Calculated properties

Crystal & Symmetry & System & Functional & Remark & Result \\
\hline
amorphous Si3N4 with surface densities of 4.3 NH2 and 4.3 NH per nm² & - & RuO4 adsorbed on a full inhibitor layer of methanesulfonic acid (bound by MeSO3H + NH2* → CH3SO3* + NH3; 3.4 per nm²), 10 Pa gas pressure, 1.16 nm² cell & transition-state theory on optB88-vdW//r²SCAN+rVV10 & not checked against measurements; one patch of a glass that a learned potential made; the slab has a lower form; with estimated vibrations & common logarithm of the fraction of sites occupied by the intact molecule at equilibrium at 250 °C, disregarding reactions -6.3 \\
reaction of HCl with Hf(OH)2F–OHf(OH)3 (model compound for HfO2) that cleaves the Hf–O linkage in aqueous solution & - & 1 M pre-complexed etchant, +3 explicit H2O, new metal-ligand bond forms first & PBE0-D3(BJ)/SMD//B3LYP-D4 & this method missed its lab check; includes the metal's uptake of water; the metal may hold too few waters; forms with a further bridge, which can be much lower, were left out & Gibbs free energy of the reactant complex relative to the separated reactants at 25 °C -98.7 kJ/mol; Gibbs energy of activation Δ‡G for TS1 measured from the isolated reactants (formation of the Hf-Cl bond, 25 °C) -80.7 kJ/mol; Gibbs energy with respect to the infinitely separated reactants of the intermediate with the bond intact and a new group other than water coordinated to the metal at 25 °C -120.9 kJ/mol; ΔG of TS2 vs. separated reactants (Hf–O cleavage, 25 °C) -71.0 kJ/mol; ΔGPC relative to isolated reactants (T = 25 °C) -81.6 kJ/mol \\
the aqueous cleavage of the Si-O bond of Si(CH3)3-OSi(OH)3 (a cluster model of a silylated oxide or low-k film) by water & - & 3 further explicit waters, in pure water, direct path with no adduct & PBE0-D3(BJ)/SMD//B3LYP-D4 & this method missed its lab check; the change with temperature is unreliable & log10 of the pseudo-first-order Eyring rate constant per bond in s⁻¹ at 80 °C in pure water -10.7; log10 of the pseudo-first-order Eyring rate constant per bond in s⁻¹ at 160 °C in pure water -7.8 \\
first intermediate formed when aqueous NH3 cleaves the Si-N bond of the silicon nitride model cluster Si(NH2)2(OH)-NHSiH3 & - & 3 further explicit waters, etchant at 1 mol/L, associative path; at this point: adduct & B3LYP-D4/C-PCM & - & silicon–nitrogen separation along the bond to the leaving group 1.744 angstrom \\
bare TiN(100) & - & reaction BH3 → BH2* + H* (dissociative adsorption), 1.16 nm² cell & RPBE//r²SCAN+rVV10 & r2SCAN+rVV10 missed its lab check on barriers & ΔETS with reactants at infinite separation as reference -0.12 eV; backward reaction barrier 0.39 eV \\
adsorbate-free Cu(111) & - & surface Cu atom (bonded to 9 Cu, and to O of the adsorbate; 0.1 Å above the adsorbate-free surface's top heavy atom) beside intact adsorbed HCOOH, at a coverage of 1.14/nm² & r²SCAN on r²SCAN+rVV10 geometries & - & initial-state Bader charge of Cu (no core hole) 0.17 e; Bader charge of Cu with the core hole (hole charge included) 0.67 e \\
gaseous PH3 & - & name: phosphine & r²SCAN-D4//ωB97X-D3(BJ) & this method's mean absolute error is over its lab check's limit & IE_v 10.41 eV \\
amorphous In-Zn oxide (In:Zn = 1:3) & - & Zn atom (bonded to 4 O; 2.95 Å from the defect) at an O vacancy (charge +2; the missing O was bonded to 3 In and 1 Zn; nearest metals In at 2.0 Å, In at 2.2 Å, In at 2.6 Å, Zn at 2.8 Å and Zn at 2.9 Å) & LAK on r²SCAN geometries & such values missed their lab check; a learned potential made the glass; includes a lasting rearrangement of the glass & ⁶⁷Zn quadrupole coupling C_Q (eQV_zz/h) 21.5 MHz \\
gaseous ZnH(OH) & - & name: hydrido(hydroxo)zinc & ωB97X-D3(BJ) & - & ZPE correction 0.514 eV \\
Rh_6 cluster adsorbed on the α-cristobalite SiO2(101) surface at a coverage of 4.9 single silanols/nm² & - & lowest total energy among the structures sampled, no cluster-surface reaction & rev-vdW-DF2 & the same calculation in r2SCAN+rVV10 missed its lab check; may include a change of the surface itself & cluster binding energy per atom vs. separated adatoms on the surface (positive = bound) 2.08 eV; energy per atom above the bulk-metal reference 2.60 eV; cluster binding energy per atom with respect to atoms in vacuum (> 0 if bound) 3.51 eV \\
the reaction SiHCl3* → SiCl3* + H* on Mo/Si-terminated tetragonal MoSi2(110) & - & - & rev-vdW-DF2 & this method missed its lab check; the saddle is mainly another motion than the bond's breaking & activation barrier relative to the adsorbed reactant 0.16 eV; ETS − E(gas-phase reactant) -1.67 eV \\
tetragonal AlTi & P4/mmm & L10 structure, in tension along [001], other stresses relaxed & r2SCAN & past the first instability in r2SCAN & E_strain at tensile strain ε = 20% 228.6 meV per atom; E_strain at tensile strain ε = 22.5% 284.5 meV per atom; E_strain at tensile strain ε = 25% 344.7 meV per atom; E_strain at tensile strain ε = 27.5% 408.4 meV per atom; E_strain at tensile strain ε = 30% 474.6 meV per atom; E_strain at tensile strain ε = 32.5% 542.7 meV per atom \\
carbon in-diffusion at Ru(0001) & - & carbon coverage 1.7 nm⁻², from the most favorable site on the surface to the most favorable one at most 2.15 Å beneath it & RPBE + harmonic transition-state theory on rescaled rev-vdW-DF2 geometries and vibrations & - & log₁₀ k (T = 200 °C, k in s⁻¹) -3.7; log₁₀ k (T = 300 °C, k in s⁻¹) -0.8; log₁₀ k (T = 400 °C, k in s⁻¹) 1.2 \\
amorphous Si2N2O substrate exposing 1.7 NH2, 3.4 OH and 3.4 NH sites per square nanometer & - & reaction Hf(NMe2)4 → HfC8H24N4(H)* (in which the surface's O-H bond parts, with what it took from the surface in brackets; Hf(NMe2)4 = tetrakis(dimethylamido)hafnium), 10 Pa gas pressure, 1.18 nm² cell & transition-state theory on ωB97M-V//r²SCAN+rVV10 & r2SCAN+rVV10 missed its lab check on sticking probabilities; crowded by its periodic images; from a constrained structure, not a true saddle; its edge-sharing tetrahedra may be unusually reactive; one patch of a glass that a learned potential made; the adsorbed molecule has a nearly broken bond; the slab has a lower form; with estimated vibrations & common logarithm of the forward reaction rate coefficient (per second, from the adsorbed state) at 250 °C 11.1 \\
a-Al2O3 film with TiN(001) top and bottom electrodes and 5.2 × 10¹⁴ extra O atoms/cm² & - & interface index 1 & PBEsol & one small model of the interface; the same calculation in HSE06 failed its lab check on electron barriers & hole barrier height from the Fermi level to the oxide VBM 1.01 eV \\
C-type Dy2O3 & - & point defect N_i, under the most favourable growth conditions for the dopant, Δμ_N = -1.03 eV relative to the elemental phase & r²SCAN with HSE06 band edges & a lower state may be missing; the guest may have taken a host atom's site; the guest's 4f shell is frozen; not checked against measurements & E_f(q = -3, EF = E_VBM) 14.68 eV \\